- YBi3O6 (R3): SCAN calculated least direct gap 2.91 eV
- Hg3CdS4 (I-42m): r2SCANh calculated least direct gap 0.74 eV, density 6.81 g/cm³, energy above competing phases 23 meV/atom
- YLa₃Se₆ (R3̄): DFT-HSE06 calculated least direct gap 3.24 eV, calculated band gap with spin-orbit coupling 3.11 eV
- VTaO₄ (I4̄m2): DFT-HSE06 calculated least direct gap 1.76 eV, density 6.72 g/cm³, energy above competing phases 43 meV/atom